First-principles data

Sr<sub>2</sub>YPaP<sub>4</sub> [P2/m] / r2SCAN+rVV10 / n(Y 4d) per atom summed over filled states: 1.9 / n(Pa 6d) per atom summed over filled states: 3.0 / n(Pa 5f) per atom summed over filled states: 1.6 / occupied Pa 5f band center relative to the valence band maximum: -1.04 eV / n(P 3p) per atom summed over filled states: 4.1 / occupied P 3p band center relative to the valence band maximum: -1.62 eV
SrBeGeO<sub>4</sub> [I-4] / DFT-r2SCAN / n(Ge 4s) per atom summed over filled states: 0.6 / occupied Ge 4s band center relative to the valence band maximum: -6.54 eV / n(Ge 4p) per atom summed over filled states: 1.0 / occupied Ge 4p band center relative to the valence band maximum: -3.44 eV / n(O 2p) per atom summed over filled states: 5.1 / occupied O 2p band center relative to the valence band maximum: -1.67 eV
clinoenstatite (magnesium metasilicate) [P2<sub>1</sub>/c] / DFT-r2SCAN / n(Si 3p) per atom summed over filled states: 0.9 / occupied Si 3p band center relative to the valence band maximum: -4.45 eV / n(O 2p) per atom summed over filled states: 5.3 / occupied O 2p band center relative to the valence band maximum: -2.65 eV
AgBiVO5 [P-1] / DFT-r2SCAN / n(V 3d) per atom summed over filled states: 3.0 / occupied V 3d band center relative to the valence band maximum: -3.69 eV / n(O 2p) per atom summed over filled states: 4.9 / occupied O 2p band center relative to the valence band maximum: -2.91 eV